DFT results

Q: What does r2SCAN give for Zr5Fe4Au (P4/mmm)?
A: The main component V<sub>zz</sub> of the EFG tensor at Au is -17.4 ×10²¹ V/m², the Au-site field-gradient asymmetry parameter is 0.00, the magnitude of the Au quadrupole coupling constant is 230 MHz and the highest Au NQR frequency is 115 MHz.

Q: What does r²SCAN with spin–orbit coupling give for Fe3NiPt12 (P4/mmm)?
A: The orbital moment of Ni for c-axis magnetisation is 0.051 μ_B and the orbital moment per Ni atom (M ∥ a) is 0.019 μ_B.

Q: What does r²SCAN with spin–orbit coupling give for LaFeNi (No. 74)?
A: The magnetic anisotropy energy density is 0.21 MJ/m³ and the magnetic anisotropy ΔE is 0.068 meV per magnetic atom.

Task: estimate the r²SCAN+rVV10 result for the Ni<sub>3</sub>S<sub>2</sub>(10-11)/KMgH<sub>3</sub>(100) interface.
Answer: dipole potential step across the interface 1.39 eV

Task: estimate the r2SCAN result for Pt<sub>4</sub>Si (No. 87).
Answer: main component V<sub>zz</sub> of the EFG tensor at Pt 5.95 ×10²¹ V/m², Pt-site field-gradient asymmetry parameter 0.26 and main component V<sub>zz</sub> of the EFG tensor at Si 1.83 ×10²¹ V/m²

Task: estimate the r²SCAN with HSE06 band edges result for Cl<sub>O</sub> in SrTiO<sub>3</sub> (No. 167) (in the growth regime where the defect forms most readily) (remark: further charges may be stable; By its imaginary polar vibration the perfect crystal would distort at 0 K, and these numbers are for the undistorted form).
Answer: ΔE<sub>f</sub>(q = +1) with the Fermi energy at the VBM -0.87 eV

Q: What does r2SCAN give for Ba2Pt6ZnB (R-3m)?
A: The main component V<sub>zz</sub> of the EFG tensor at Pt is -21.5 ×10²¹ V/m² and the Pt-site field-gradient asymmetry parameter is 0.07.

Task: estimate the r²SCAN with spin–orbit coupling result for V5Sb4 (I4/m).
Answer: orbital moment of Sb for c-axis magnetisation 0.004 μ_B and orbital moment per Sb atom (M ∥ a) 0.001 μ_B

Q: What does r2SCAN give for the 197Au Mössbauer spectrum of Sr<sub>2</sub>AuGa<sub>5</sub> (No. 63)?
A: The Au Mössbauer ΔE<sub>Q</sub> is 4.10 mm/s, the main component V<sub>zz</sub> of the EFG tensor at Au is 38.3 ×10²¹ V/m² and the Au-site field-gradient asymmetry parameter is 0.22.

Q: What does r²SCAN+rVV10 and r²SCAN give for BaSrMgAsP (No. 36)?
A: The hole polaron effective mass is 1.0 m_e.

Q: What does r²SCAN+U give for Na2Ni(SeO4)2·2H2O (P-1) (at 300 K)?
A: The anharmonic phonon linewidth as a percentage of phonon frequency (weighted by heat capacity) is 3.7.

Q: What does HSE06 with spin–orbit coupling give for CsPbBr3 (P4/mbm)?
A: The intrinsic Seebeck coefficient at 600 K with DOS scattering is 36 uV/K.